DFT results

According to DFT-r2SCAN, the 21 O atoms (those within 4 Å of the defect) at an O vacancy holding one H (charge -1; as H on metal; the missing O was bonded to 3 In and 1 Ga; nearest metals In at 1.6 Å, In at 1.8 Å, In at 2.2 Å, Zn at 3.5 Å and Ga at 3.6 Å) in amorphous InGaZnO4 (remark: not checked against measurements; a learned potential made the glass; metals trap two of the electrons, and in HSE06 such forms are almost never as stable as charge +1; without the cell's charged background, about 0.2 eV higher per unit of positive charge) has an average initial-state O 1s core-level binding energy shift relative to the same atoms in the defect-free structure of -0.03 eV.